Simulation summary

Formula	Space group	System	Theory	Result
alpha-Hf	-	-	LAK	DOS within ~0.2 eV of EF 0.580 states/eV per atom; average Fermi velocity 5.144 10⁵ m/s
RhBaSO6	P312	[0001], [11-20] shear strain component = +2.25%	AM05	DOS within ~0.2 eV of EF 0.662 states/eV per atom; spin polarisation of the electronic states near the Fermi level -5.09 %; maximum local spin moment 0.078 Bohr magnetons
PbAu4	I4/mmm	-	WC	DOS within ~0.2 eV of EF 0.333 states/eV per atom
AgAuSc	P4/mmm	-	DFT-HSE06	DOS within ~0.2 eV of EF 0.279 states/eV per atom